transition-state theory on rev-vdW-DF2//r2SCAN+rVV10 predicts that the reaction O-[C5H15N2Si]* + MoCl5 → O-MoCl4* + [C5H15N2Si]Cl at a full inhibitor layer of tris(dimethylamino)(methyl)silane (bound by SiMe(NMe2)3 + H* → SiC5H15N2* + C2H7N; 1.4 per nm²) on amorphous SiO2 with 4.1 OH/nm² (1.45 nm² cell, gas at 10 Pa) (remark: not checked against measurements; one patch of a glass that a learned potential made; the adsorbed precursor is ionized, so this holds only at about one per cell; the slab has a lower form; with estimated vibrations) has a log10 of the first-order rate constant for reaction of the adsorbed species, in s⁻¹, at 400 °C of -2.7.
ωB97M-V//ωB97X-D3(BJ) gives gaseous P2H4 (name: diphosphane) an IE_v of 9.73 eV.
RPBE//r2SCAN+rVV10 predicts that the reaction Zr(CH3)3* + F* → Zr vacancy + ZrF(CH3)3(g) at a top Zr atom (originally bonded to 6 F) on amorphous ZrF4 (1.39 nm² cell) (remark: not checked against measurements; one site of one small amorphous model) has an energy to desorb the etch product of 0.62 eV.
HISS gives an O vacancy with added 2 H near the interface of amorphous HfO2 on amorphous InGaZnO4 (2.4 Å into the amorphous InGaZnO4 from interface 1) (remark: one site in one model; includes a wider rearrangement of the stack; not checked against measurements) a total binding energy with respect to 2 isolated H atoms (positive = stable), with the charge state held at +1 of 5.41 eV and a total binding energy with respect to 2 isolated H atoms (positive = stable), with the charge state held at 0 of 4.57 eV.
transition-state theory on r2SCAN+rVV10 predicts that (diisopropylamino)silane adsorbed on a full inhibitor layer of aniline (bound by aniline → C6H6N* + ½ H2; 1.9 per nm²) on bare ruthenium(0001) (1.57 nm² cell, gas at 10 Pa) (remark: not checked against measurements; with estimated vibrations) has a log10 of the equilibrium fractional coverage of the molecular (non-dissociated) precursor state at 250 °C, ignoring its reactions of 0.0.
PBEsol gives a perovskite SrTiO3/SrHfO3 (111) superlattice (3 and 1 cation planes in turn, stress-free, space group P-1) (remark: not checked against measurements) a lowest Γ-point optical phonon frequency (40-atom cell, no LO-TO splitting) of 40 1/cm and a maximum optical phonon frequency at Γ (40-atom cell, LO–TO splitting neglected) of 840 1/cm.
HSE06 gives interstitial Ge in diamond cubic Si (space group Fd-3m) (net spin 1 μB at charge +1 and 0 μB at charge 0, in a metastable form at charge 0) (remark: one charge is never the lowest (negative U); from an extrapolated curve; such barriers missed their lab check, and real ones can be far lower) a ΔE_b for electron capture, q = +1 (classical, from potential energy curves along the configuration coordinate) of 0.02 eV, a ΔE_b for e⁻ capture (Marcus), initial charge state +1 of 0.00 eV, a classical hole-capture energy barrier from the crossing of the configuration-coordinate curves, initial charge 0 of 0.19 eV and a Marcus-theory energy barrier to hole capture, initial charge 0 of 0.31 eV.
r2SCAN ΔSCF on r2SCAN+rVV10 geometries predicts that an N atom (bonded to 2 C and Hf, and to Zr of the surface; one of 2 alike) of intact adsorbed HfCp(NMe2)3 on bare monoclinic ZrO2(-111) (coverage 0.75 per nm²) (remark: its lab check passed, but had no case like this) has a BE(N 1s) relative to E_vac of the surface prior to adsorption (single-line experimental calibration) of 402.79 eV.
rev-vdW-DF2 predicts that the reaction Rh(CH2CHCHCH2)(Cp)* + O* → Rh(cyclo[CCHCHCHCH])(CH2CHCHCH2)* + OH* on Rh(211) (remark: DFT didn't follow the whole path) has a length of the breaking C-H bond in the transition state of 1.48 Å, a d(H–O) at the transition state for the incipient bond of 1.25 Å, a rigid-slab imaginary frequency at the first-order saddle point, given as a positive number of 1589 1/cm, a q_ads(TS), net Bader charge of -0.89 e and a ZPE difference between transition state and initial state of -0.12 eV.
LAK on r2SCAN geometries predicts that a Zn atom (bonded to 4 O; 2.58 Å from the defect) at interstitial H (charge +1; as a hydroxyl; nearest metals Zn at 2.5 Å, Ga at 2.6 Å, Zn at 2.6 Å, In at 2.6 Å and In at 2.8 Å) in InGaZnO4 (amorphous, low density, 4.75 g/cm³) (remark: such values missed their lab check; a learned potential made the glass; the sign means little, as η is near 1) has a C_Q(⁶⁷Zn) of 15.3 MHz.
rev-vdW-DF2 gives Ga on Ge's site in free-standing monolayer GeSe (puckered) (remark: its spin or shape changed in this method; such values missed their lab check) a (+/0) defect level above the top of the valence band of 0.03 eV, a (+/0) defect level below the bottom of the conduction band of 1.16 eV and a vacuum-aligned ε(+1/0) of -4.68 eV.
HSE06 on r2SCAN geometries predicts that an O atom (bonded to 3 Zn at 1.85 to 1.95 Å) in amorphous oxide of Ga and Zn in the atomic ratio 1:5 (defect-free, quenched sample 1) (remark: such values missed their lab check; a learned potential made the glass) has a NQCC C_Q for ¹⁷O of 4.81 MHz.
r²SCAN predicts that C on O's site next to F on O's site in HfO2 (space group Pca21) (in its lowest form at each charge) (remark: not checked against measurements) has a (-/3-) defect level above the top of the valence band of 4.91 eV, a linear pressure coefficient of ε(-1/-3) − E_VBM of 17 meV/GPa and a ∂(E_CBM − ε(-1/-3))/∂P of -6 meV/GPa.
RPBE//rev-vdW-DF2 predicts that Ir(CH3NC(CH3)NCH2)(CO)2(ads) → Ir(CO)2(ads) + CH3NC(CH3)NCH2(ads) on Ir(111) has an E_TS − E_IS, with the adsorbed reactant as initial state of 0.25 eV.
PBEsol on r2SCAN geometries predicts that the coherent twin boundary on (111) in TiAl (space group P4/mmm) (under 3% compressive strain along the plane's normal, counting the work against that constant stress) (remark: not checked against measurements) has a fault energy per unit area of 54.6 mJ/m².
r2SCAN + Boltzmann transport with a constant mean free path gives tetragonal YSi2 (r2SCAN structure) (remark: this method missed its lab check) an ordinary low-field Hall coefficient R_H for B ∥ a at 295 K (negative for electrons) of -0.847 ×10⁻¹⁰ m³/C, a weak-field ordinary Hall constant at 295 K for a c-axis field (positive if hole-like) of -4.61 ×10⁻¹⁰ m³/C and a directional mean of the ordinary Hall coefficient for ω_cτ ≪ 1 at 295 K (R_H < 0 for electrons) of -2.10 ×10⁻¹⁰ m³/C.